DFT results

crystal	space group	method	result	measured
yttrium bismuth telluride (YBiTe)	I4/mmm, no. 139	r²SCAN+rVV10	mass density 7.95 g cm⁻³; decomposition energy ΔEd (compound minus competing phases) 11 meV atom⁻¹; atomization energy per atom 4.32 eV atom⁻¹; Fermi-level density of states 0.11 per eV per atom	-
TiW intermetallic	Fd-3m, no. 227	PBEsol	mass density 12.27 g cm⁻³; decomposition energy ΔEd (compound minus competing phases) 30 meV atom⁻¹; Fermi-level density of states 1.54 per eV per atom	-
nickel oxide (Ni7O8)	Fm-3m, no. 225	r²SCAN+U	mass density 6.27 g cm⁻³	-
Na2O2	P63/mmc	rev-vdW-DF2	mass density 2.58 g cm⁻³; decomposition energy ΔEd (compound minus competing phases) 11 meV atom⁻¹	Na2O2 (hexagonal, P-62m): density 2.55 g/cm³